Calculated properties

At the r²SCAN level, tetragonal ordered In2Se2.5S0.5 [I-4m2] shows a magnetic moment of 0.00 μB per atom. According to r²SCAN, GaMoO4 [C2/m] has an energy above competing phases of 84 meV/atom. According to r2SCAN+rVV10, alpha-RhBi2(001) surface has a work function of 4.37 eV. According to r²SCAN, Mg3MnNi5 [P-3m1] has a formation energy of -0.16 eV per atom. According to r²SCAN, Sc5Pt26Te10 [I4] has a mean surface energy of the equilibrium shape of 0.41 J/m², a share of the equilibrium shape on its main form of face of 77 %, a flatness of the equilibrium shape of 6.51, an elongation of the equilibrium shape of 1, a sphericity of the equilibrium shape of 0.55 and a formation energy of a 5 nm particle of -0.620 eV per atom. According to DD-r2SCANH with spin-orbit coupling, tetragonal Li6Ag4Cd2In7AsSe4S16 [I-4] has an excess of the least direct gap over the band gap by DD-r2SCANH of 0.19 eV. At the r2SCAN+rVV10 level, monoclinic K2GeTeS2 [C2/m] shows a density of 3.10 g/cm³, an energy above competing phases of 14 meV/atom and a cohesive energy of 3.41 eV/atom. At the r²SCAN level, monoclinic Cs3Rh2Se4 [C2/c] shows a density of 5.08 g/cm³, an energy above competing phases of 56 meV/atom and a cohesive energy of 3.41 eV/atom. According to r²SCAN, the (010) surface of Ca3Eu2C3P2 [Pnma] has an adsorption energy of whole NH3 in r2SCAN of -1.19 eV. According to r2SCAN+U, tetragonal AlWO4(211) surface [P-421m] has a surface energy of 1.50 J/m². At the r²SCAN level, monoclinic SrMg6Zn3 [P21/m] shows a formation energy of -0.10 eV per atom. According to HSE, tetragonal Ca3CdO4 [I4/mmm] has a complexity factor of the electrons in HSE06 of 1, an electron mass in HSE06, in the lightest direction of 0.34 mₑ, an electron mass in HSE06, in the heaviest direction of 0.37 mₑ, a least vertical distance from the electrons' band to the next, near its edge, in HSE06 of 2.09 eV, an assured complexity factor of the electrons in HSE06 of 1 and an assured density-of-states mass of the electrons in HSE06 of 0.35 mₑ.